Crystal  System  Method  Remark  Result
clean Cu(111)  full inhibitor layer of 1-octanethiol (bound by OctSH → C8H17S* + ½ H2), 1.48 nm² supercell, coverage of 6.1 molecules/nm²  RPBE//r2SCAN+rVV10  r2SCAN+rVV10 missed its lab check on layers' densities and losses  mean reaction energy per molecule 0.44 eV; reaction energy of putting back the most weakly held molecule 1.48 eV
wurtzite Al0.67Sc0.33N with Mg on 8.33% of the cation sites and O on 8.33% of the anion sites  relaxed lattice parameters and positions (zero stress), one Al28Sc16Mg4N44O4 SQS, no configurational averaging  r2SCAN+rVV10  this method missed its lab check  optical permittivity perpendicular to c 4.86; optical permittivity along c 5.07
amorphous Al2O3 on an amorphous In3GaZn2O8 substrate  O atom (bonded to 2 Al at 1.79 to 1.80 Å, 1 Zn at 2.02 Å and 1 In at 2.41 Å; 3.2 Å from the defect's centre; 0.7 Å into the amorphous In3GaZn2O8 from the interface) at an O vacancy with added NH (charge +3; spin moment 1 μB; 1.0 Å into the amorphous In3GaZn2O8 from the interface) in a stack  PBEsol ΔSCF on HSE06 geometries  atoms' shifts narrowly missed their lab check; one small model of the interface; the mean of any spin-split line; includes a wider rearrangement of the stack; atoms move off their sites  core-level O 1s binding-energy shift (relative to the mean line inside the amorphous In3GaZn2O8 without the defect) 1.73 eV
3C-silicon carbide  Be substituting for C (Be_C)  DD-RSH-CAM  a charge may not be stable  transition level above valence band (+4/+3) 0.95 eV; transition level below conduction band (+4/+3) 1.50 eV; transition level above valence band (+3/+2) 1.01 eV; transition level below conduction band (+3/+2) 1.43 eV; transition level above valence band (+2/+1) 1.36 eV; transition level below conduction band (+2/+1) 1.08 eV